Simulation summary

## junction formed from 60 nm of Ge containing 2×10¹⁹ P atoms/cm³ over 1×10¹⁶ Ga atoms/cm³ by a drive-in of 70 s at 633 °C
r2SCAN solubilities by mass action, with pair-diffusion equations results
electrically active surface concentration: 1.93 10¹⁹ cm⁻³